CrMn₂Fe₂B₅ in Cmcm by DFT-PBE -> calculated E_gap 0.00 eV
BaAl₂ in I4₁/amd by DFT-r2SCAN -> V/N 30.6 Å^3/atom
Rb₃FeS₃ in P6̄2m by DFT-PBE -> total magnetic moment per atom 0.58 Bohr magnetons per atom
alpha-platinum(IV) oxide in P3̄m1 by HSE06+D3 -> formation energy per atom -0.36 eV atom⁻¹; vs observed: PtO2 (phase not stated): formation enthalpy = -134 kJ/mol (298 K)